Simulation summary

When the reaction MgCl2(PEt3)2* + 2 H* (on O) → Mg vacancy holding 2 H + MgCl2(PEt3)2(g) at a top Mg atom (originally bonded to 5 O) on bare MgO(100) (1.41 nm² cell) is calculated with ωB97M-V//r2SCAN+rVV10 (remark: not checked against measurements; a state may be metastable; crowded by its periodic images), the desorption energy of the etching product is 2.88 eV.
When interstitial O near the interface of SiO2 on the polar faces of 4H-SiC (model 3) (1.0 Å into the amorphous SiO2 from interface 1, the Si face, (0001), of 4H-SiC against SiO2, bonded to 2 Si at charge 0, bonded to 2 Si at charge -2) is calculated with HISS (remark: one site in one model; one charge is only metastable; the defect moves or rebonds away from this site; the same calculation in HSE06 missed its lab check), the defect level (0/-2) above E_V of 4H-SiC is 4.08 eV.
We ran RPBE//rev-vdW-DF2 on the reaction Rh(MeCp)* + O* → Rh* + cyclo[C(CH3)(O)CHCHCHCH]* on Rh(100) (remark: a ligand is bound by another atom than usual; an adsorbate's ring lies on the surface, and has nearly left its metal; the saddle is only one stage's, and another may be higher; DFT didn't follow the whole path) and found that its barrier height from the separately adsorbed reactants is 1.46 eV.
When a 4-atom Sb cluster on bare rutile TiO2(110) (lowest form found, unreacted with the surface) is calculated with GGA-PBEsol (remark: the same calculation in r2SCAN+rVV10 missed its lab check; depends on the slab's thickness), the E_b = [n E_adatom/slab − E_cluster/slab − (n − 1) E_slab]/n is 1.10 eV, the energy cost of splitting off one atom as an isolated adatom is 1.35 eV, the energy released per atom on forming the adsorbed cluster from free gas-phase atoms (positive if exothermic) is 2.71 eV and the ΔE of fission into supported clusters of size 2 and 2 is 2.23 eV.